Computed values

1. β-Si3N4(0001) covered with NH2 (6.0 nm⁻²) and NH (6.0 nm⁻²), band of the rock of NH2 bonded to Si (one mode per cell) at the reacting site after the step N-HfCl3* + NH3 → N-HfCl2(NH2)* + HCl (earlier: HfCl4 binds at N-H and loses Cl as HCl), 1.5 nm² cell: rev-vdW-DF2 (remark: such values missed their lab check in r2SCAN+rVV10; the product may have lower forms; less sure, as it couples to atoms that were held) harmonic wavenumber 902 cm-1
2. SiGe cluster model Ge(SiH3)(OH)2-H undergoing Ge-H oxidation by aqueous HO2⁻, 3 further explicit waters, etchant at 1 mol/L, one-step oxidation: B3LYP-D4/C-PCM (remark: this method missed its lab check; ωB97M-V's barriers for Ge and SiGe are far above those from measured etch rates) Gibbs energy rise at 25 °C (between the two points that set ωB97M-V's barrier) 90.2 kJ/mol
3. rupture of the Si–N linkage upon OH⁻ attack on Si(NH2)F2–NHSiH3 (a molecular model of silicon nitride) in aqueous media, 3 further explicit waters, etchant at 1 mol/L, associative path: ωB97M-V/SMD//B3LYP-D4 (remark: this method missed its lab check) Gibbs energy of the product complex relative to the separated reactants (25 °C) -65.7 kJ/mol
4. amorphous La2O3 with one added Na atom, Fermi level at mid-gap: PBEsol on r2SCAN geometries (remark: not checked against measurements; a learned potential made the glass) most stable charge state 1 e
5. formation of the Br⁺ fragment ion from gaseous SiHBrI⁺ by neutral loss of SiHI: ωB97M-V//ωB97X-D3(BJ) (remark: not checked against measurements) dissociation energy at 0 K 6.75 eV
6. Ag1 Bi1 Ca1 (P63/mmc), r2SCAN structure: r2SCAN with spin–orbit coupling + Boltzmann transport with a constant relaxation time (remark: the same calculation in r2SCAN missed its lab check on Hall coefficients for a constant mean free path; without dispersion, so weakly bound layers or chains may lie too far apart; its Fermi surface is small, so slight doping could change this greatly; the mean Hall coefficient's sign depends on the scattering that is assumed; so anisotropic that a polycrystal's value can lie far from the mean) ordinary weak-field Hall coefficient at 295 K (negative if electron-like) (field along a) 14.1 ×10⁻¹⁰ m³/C, ordinary weak-field Hall coefficient at 295 K (negative if electron-like) (field along c) 15.5 ×10⁻¹⁰ m³/C, ordinary weak-field Hall coefficient at 295 K (negative if electron-like) (averaged over directions) 14.6 ×10⁻¹⁰ m³/C
7. rutile GeO2 (P42/mnm), vacancy of Ge, charge -1, spin 1/2, about Cs symmetry, nucleus: Ge with 6 O at 1.77 to 1.96 Å, 3.48 Å from the atom with the most spin, mean of 2 alike: r2SCAN on HSE06 geometries (remark: the state is in doubt; the isotropic part lacks core polarization) isotropic ⁷³Ge hyperfine coupling a -1.07 MHz, axial ⁷³Ge hyperfine coupling b (A∥ = a + 2b) -0.14 MHz
8. non-crystalline Al2O3 with 7.2 surface OH groups per square nanometer, reaction OH* + BuCCH → C6H9* + H2O (BuCCH = 1-hexyne), 1.11 nm² cell, gas at 10 Pa: transition-state theory on rev-vdW-DF2//r2SCAN+rVV10 (remark: this method missed its lab check on sticking probabilities; one patch of a glass that a learned potential made; the slab has a lower form) log10 of the reverse rate constant in s⁻¹ (250 °C) 12.7, log10 of the reaction probability per collision (250 °C) -15.8
9. gaseous InF3(NCMe), name: (acetonitrile)trifluoroindium: binary-encounter-Bethe (BEB) theory on Hartree-Fock orbitals with an ωB97M-V threshold (remark: not checked against measurements; its ionization threshold is unsure) electron-impact ionization rate coefficient (Maxwellian electrons, kT = 2 eV) 4.6e-17 m³/s, electron-impact ionization rate coefficient (Maxwellian electrons, kT = 3 eV) 6.6e-16 m³/s, electron-impact ionization rate coefficient (Maxwellian electrons, kT = 5 eV) 6.9e-15 m³/s, electron-impact ionization rate coefficient (Maxwellian electrons, kT = 10 eV) 5.2e-14 m³/s
10. zincblende GaAs (F-43m), (Cu_Ga–O_As) defect complex, in its lowest form at each charge: HSE06 transition level above the valence band top at a hydrostatic volume change of -1.5% (0/-1) 0.201 eV, transition level above the valence band top at a hydrostatic volume change of +1.5% (0/-1) 0.208 eV, transition level above the valence band top at -2% biaxial strain in the (001) plane in the most favourable orientation (0/-1) 0.193 eV, transition level above the valence band top at +2% biaxial strain in the (001) plane in the most favourable orientation (0/-1) 0.137 eV, transition level above the valence band top at -1% strain under uniaxial stress along [110] in the most favourable orientation (0/-1) 0.195 eV, transition level above the valence band top at +1% strain under uniaxial stress along [110] in the most favourable orientation (0/-1) 0.189 eV
11. symmetric (112)[1-10] tilt GB in CuAl2 (θ phase) decorated with B interstitials, 1.21 solute atoms per nm²: LAK + Landauer transport (remark: the same calculation in r2SCAN missed its lab check on pure metals' clean boundaries; may include another fault beside the boundary; a lower structure may exist; the solute hardly binds there; the solute's site lies off the boundary plane; may not be converged) specific resistance added to the clean boundary's 0.162 fΩ m², specific resistance 0.775 fΩ m², mean electron reflection probability 43.0 %, Landauer conductance per area 0.5552 ×10¹⁵ S/m²
12. decomposition of surface-bound Rh(CH3C(O)CHC(CH2)O)(acac) to adsorbed rhodium mono(acetylacetonate) and adsorbed CH3C(O)CHC(CH2)O on the rhodium (111) surface, acac: acetylacetonate: r2SCAN+rVV10//rev-vdW-DF2 (remark: this method puts whole depositions too far uphill; the slab's lower magnetic state isn't used) reaction energy (each species adsorbed separately) 1.10 eV
13. In-Ga-Zn oxide (amorphous, 3:1:1 metal atomic ratio), In atom (bonded to 6 O; 3.84 Å from the defect) at an O vacancy (charge 0; the missing O was bonded to 3 In and 1 Ga; nearest metals In at 1.7 Å, Ga at 1.7 Å, In at 2.6 Å, In at 2.8 Å and In at 3.5 Å): LAK on r2SCAN geometries (remark: such values missed their lab check, which had only other elements; a learned potential made the glass) quadrupole coupling C_Q of ¹¹⁵In -182 MHz
14. CH3F/anatase TiO2(101) adsorption system with a bare substrate, coverage 0.86 per nm², intact: rev-vdW-DF2//r2SCAN+rVV10 (remark: not checked against measurements) adsorption energy (negative if bound) -0.54 eV
15. InGaZnO4 (P2/m), Mg on Zn's site next to a vacancy of Zn, Ga and Zn ordered in rows, charge -1, spin 1/2, about C1 symmetry, nucleus: Zn with 4 O at 1.97 to 1.99 Å, 1.99 Å from the atom with the most spin: DD-PBE0 on HSE06 geometries (remark: this charge is never the stable one) quadrupole coupling eQVzz/h of ⁶⁷Zn 10.6 MHz, net spin on the atom (in its Voronoi cell) 0.002 electrons
16. cyclo[CH2CH2CH2CH2CHCH] surface species on molybdenum (110): r2SCAN+rVV10//rev-vdW-DF2 (remark: the same calculation in rev-vdW-DF2 missed its lab check on binding energies) harmonic free energy of adsorption at 10 Pa (200 °C) -0.75 eV, harmonic free energy of adsorption at 10 Pa (300 °C) -0.48 eV, harmonic free energy of adsorption at 10 Pa (400 °C) -0.20 eV
17. isolated Ga⁰–Sb⁰ atom pair, lowest electronic state found, classical scattering by the repulsive part of the potential, by centre-of-mass energy: scalar-relativistic MP2 (remark: not checked against measurements) momentum-transfer cross section (at 100 eV) 4.45 Å², momentum-transfer cross section (at 300 eV) 2.88 Å²
18. bare W(110), one impact of a neutral 25 eV Ar atom, incident along the normal, on a line that passes 1.57 Å from W at the top and 1.69 Å from W at the top, slab at 0 K, depths below the host's highest atom, negative above it: r2SCAN molecular dynamics (remark: one trajectory, not a mean) gain in potential energy (at 35 fs) 17.48 eV, gain in potential energy (at 61.9 fs) 9.29 eV, gain in potential energy (at 78.2 fs) 11.21 eV, gain in potential energy (at 91.7 fs) 12.09 eV, gain in potential energy (at 117.5 fs) 12.27 eV, gain in potential energy (at 130.5 fs) 13.74 eV
19. the gas-phase reaction LaCp2(OtBu) → LaCp2 + OtBu: PBE0-D3(BJ) (remark: not checked against measurements) bond dissociation enthalpy at 298 K 457.4 kJ/mol, reaction entropy at 298 K and 1 bar 144 J/(mol K)
20. gas-phase reaction MoCp2 + SiH3OH → MoH(OSiH3)Cp2, second reactant: a molecular model of a lone silanol, in its smallest model; surface modeled: silica: PW6B95-D3(BJ)//ωB97X-D3(BJ) (remark: not checked against measurements) reaction enthalpy at 298 K -112.5 kJ/mol
21. Al1 Co1 (Pm-3m), free-standing 2.96 nm thick (100) film, 21 atomic layers, both faces Al-terminated, 300 K, current along [011]: GGA-PBEsol (remark: not checked against measurements) ballistic conductance per width 18.4 G₀/nm, ballistic conductance per cross-sectional area 0.481 ×10¹⁵ S/m², ratio to the bulk's ballistic conductance per area 1.10, ratio to the bulk's conductivity (at the same constant relaxation time) 1.03, share of the ballistic conductance in the majority spin channel 61 %
22. vapor-phase elimination of atomic H from C2H2 to give C2H, parent molecule: acetylene: PBE0-D3(BJ)//ωB97X-D3(BJ) (remark: not checked against measurements) bond dissociation energy at 0 K 5.63 eV
23. non-crystalline SiO2 with 4.1 surface OH groups per square nanometer, reaction O-H* + RuCp2 → O-Ru(C5H5)* + CpH (RuCp2 = bis(cyclopentadienyl)ruthenium) at a full inhibitor layer of bis(dimethylamino)dimethylsilane (bound by SiMe2(NMe2)2 + H* → SiC4H12N* + C2H7N; 2.1 per nm²), 1.45 nm² cell: HSE06-D3(BJ)//r2SCAN+rVV10 (remark: not checked against measurements; one patch of a glass that a learned potential made; the slab has a lower form) reaction energy (from the separated reactants to the adsorbed products) 1.32 eV
24. zincblende InSb, Fe_In: DD-RSH-CAM (remark: this charge state isn't settled) distance from the Fe atom to its nearest neighbour, Sb (charge -1) 2.71 Å, displacement of the Fe atom from the lattice site (charge -1) 0.09 Å
25. Al2 Ca1 (Fd-3m), off-center Cl on Al's site: r²SCAN (remark: not checked against measurements) formation energy relative to that of Cl's most stable site (extreme Al-rich limit, where a native defect costs no energy) 0.73 eV, formation energy relative to that of Cl's most stable site (extreme Ca-rich limit, where a native defect costs no energy) 0.00 eV, formation energy relative to that of Cl's most stable site (chemical potentials midway between their two extremes) 0.00 eV
26. Ru(0001) (clean surface), reaction Hf(NEtMe)4 → Hf(NEtMe)3* + NEtMe* (Hf(NEtMe)4 = tetrakis(ethylmethylamido)hafnium) at a full inhibitor layer of butanal (bound by butanal → C4H7O* + ½ H2; 3.8 per nm²), 1.57 nm² cell: optB88-vdW//r2SCAN+rVV10 (remark: not checked against measurements; from a constrained structure, not a true saddle; the inhibitors move aside, over an unknown barrier) transition-state energy (relative to the separated reactants) 1.62 eV, activation barrier (from the adsorbed state) 2.66 eV, shift of the transition-state energy by the inhibitor (inhibited less uninhibited surface, each at its best site) 3.93 eV
27. ordered PbZr0.5Ti0.5O3 (R3m), Ga_Zr: DD-RSH-CAM distance from the Ga atom to its nearest neighbour, O (charge +1) 1.84 Å, displacement of the Ga atom from the lattice site (charge +1) 0.42 Å, distance from the Ga atom to its nearest neighbour, O (charge -1) 1.90 Å, displacement of the Ga atom from the lattice site (charge -1) 0.09 Å
28. wurtzite GaN co-doped with Sr (8.33% of cation sites) and Zr (8.33% of cation sites), stress-free, one quasi-random Ga40Sr4Zr4N48 cell, uniform polarization reversal through the layered hexagonal structure: HSE06 on r2SCAN+rVV10 geometries calculated band gap (at the transition state) 2.21 eV
29. hydroxylated tetragonal SrTiO3(001), SrO-ended, with 3.3 OH that bridge two Sr and 3.3 lattice OH per nm², etch step *Sr + *OH + HBr(g) → *Sr-Br + H2O(g) (HBr turning OH into H2O, with its Br going to Sr), 1.21 nm² cell: rev-vdW-DF2//r2SCAN+rVV10 (remark: not checked against measurements; the surface is metastable, as it has a lower form) reaction energy (from the separated reactants to the separated products) -1.13 eV, reaction energy (from the separated reactants to the adsorbed products, before desorption) -1.70 eV, desorption energy of the gaseous product 0.57 eV
30. gas-phase dissociative electron attachment e⁻ + SnMe3Ph → SnMe2Ph + CH3⁻: r2SCAN-D4//ωB97X-D3(BJ) (remark: not checked against measurements) thermochemical threshold energy at 0 K 2.78 eV
31. a parallel bilayer of WSe2 sliding from AbA BcB to AbA CaC stacking, under a vertical pressure of 0.5 GPa, sites lettered from the bottom, anions in capitals: r2SCAN+rVV10 (remark: not checked against measurements) 2D elastic constant C11 of one layer 132.2 N/m, 2D elastic constant C12 of one layer 25.9 N/m
32. WO3 (P21/c), H on O's site, on the 4e site with 2 W neighbours at a mean 1.91 Å: HSE06 (remark: a lower state may be missing; a further charge may be stable; this method missed its lab check) highest stable charge 1 e, lowest stable charge 0.00 e